Computed values

chalcopyrite AlAgSe2, (110) face, 10.7 Å thick layer | DFT (PBE) | mean distance to the closest neighbouring atom 2.442 angstrom | slab thickness between the outermost nuclei 9.667 angstrom | shortest interatomic contact 2.313 angstrom
anti-NiAs-type NbN, neutral V(N), simulation box of 36 atoms | DFT (PBEsol) | DOS within ~0.4 eV of E_F 0.296 states/eV per atom
orthorhombic LaKC2O6 in Pmn21 | SevenNet-0 (machine-learned potential) (remark: without LO-TO splitting) | highest-frequency Γ mode without LO–TO splitting 1524 cm^-1
trigonal Al2YGe2 in P-3m1, Si(Ge), 1/12 substitution | DFT (PBEsol) | DOS within ~0.4 eV of E_F 0.310 states/eV per atom
rhombohedral PbK2P3 in R-3m | DFT-LDA (remark: doubtful: the cell and its end members may not have kept one structure) | excess enthalpy over a mechanical mixture of Fd-3m KPb2 and Fd-3m KP2 2.750 meV atom⁻¹
cubic Zn4Li4As3P in P-43m, neutral V(Zn), vs. pure elements, 24 atoms/cell | DFT (PBEsol) | energy of formation 1.98 eV
Ge2TeSSe2, 2D form | r2SCAN meta-GGA | DOS within ~0.4 eV of E_F 0.263 states/eV per atom
orthorhombic VTi2Zr2N5 in Immm | PET-OMat-S (machine-learned potential) (remark: not the ground state) | lowest Γ-point phonon frequency excluding acoustic modes (imaginary reported as negative) 93.70 cm^-1
rhombohedral AlInS3 in R3c, Sn(In), 1/6 substitution | HSE06 hybrid DFT (remark: doubtful) | total spin magnetic moment of the cell 0.977 μ_B
ZnSnSb2 in I-42d | optB88-vdW | theoretical gap between the highest occupied and lowest unoccupied levels 0.101 eV
monoclinic Ni2Fe3 in C2/m, (110) face, 3.7 Å thick layer | DFT (PBEsol) | DOS within ~0.2 eV of E_F 1.085 states/eV per atom | near-E_F spin polarization -65.60 % | maximum atom-resolved spin moment 2.762 μ_B
tetragonal ordered Hf0.5Zr0.5O2 in P-4m2, neutral V(Zr), vs. pure elements, 24 atoms/cell | MACE-MPA-0+D3(BJ) (machine-learned potential) | energy of formation 16.14 eV
rhombohedral BiTlSeTe in R3m | DFT (PBEsol) | formation enthalpy -0.34 eV per atom
SbVTe4, sheet | HSE06 hybrid DFT | theoretical energy gap 0.00 eV
tetragonal ZnS in P42/mnm, (001) face, 15.2 Å thick layer | PBE+D3(BJ) (remark: doubtful: it includes the strain energy of another functional's geometry) | specific surface energy 0.69 J m-2
HfC, slab cut parallel to the (001) plane, approximately 12 Å thick, with Nb on the outermost Hf sites | DFT (PBE) | DOS within ~0.2 eV of E_F 0.177 states/eV per atom
rhombohedral ordered Mg0.5Zn0.5O in R-3m, (11-20) face, 9.1 Å thick layer | PBE0@PBE | electron affinity 3.17 eV
orthorhombic W7Ti in Cmmm, (010) face, 11.2 Å thick layer | r2SCAN meta-GGA | specific surface energy 3.36 J m-2
trigonal Mg2CaSb2 in P-3m1, (0001) face, 7.6 Å thick layer | DFT (PBE) | electron affinity 2.57 eV
trigonal Al2Ni in P-3m1 | EAM (force field) | volume per atom 13.4 Å³/atom
orthorhombic PdPtSi2 in Pmc21 | DFT (PBEsol) | DOS within ~0.2 eV of E_F 0.240 states/eV per atom
AgCuS in Pnma, Mn substituting for Cu, 25% Mn | DFT (PBEsol) (remark: doubtful: the moment doesn't fit the electron count, so bands are partly filled on this k-mesh) | total spin magnetic moment of the cell 3.897 μ_B | maximum atom-resolved spin moment 3.697 μ_B
orthorhombic BiSc3O4Se2 in Amm2 | DFT (PBEsol) (remark: doubtful: the cell and its end members may not have kept one structure) | excess enthalpy over a mechanical mixture of I4/mmm Bi2O2Se and I4/mmm Sc2O2Se 33.62 meV atom⁻¹
orthorhombic Cd3S2Se in Imm2, (100) face, 8.4 Å thick layer | SCAN (remark: doubtful: it includes the strain energy of another functional's geometry) | specific surface energy 0.42 J m-2